Simulation summary

GGA-PBE run on In2GaAlN4 [Cm], +1% uniaxial strain along [100] finished: a-axis length = 12.48 Å, b = 3.354 Å, unit cell dimension c = 5.868 Å, ρ = 5.859 g/cm³, average nearest-neighbor distance = 1.992 Å, minimum first-shell distance around Ga = 1.935 Å
MACE-MPA-0 (machine-learned potential) run on Ti2CoAl [#123] (remark: without LO-TO splitting) finished: highest optical phonon frequency at Γ = 391 cm^-1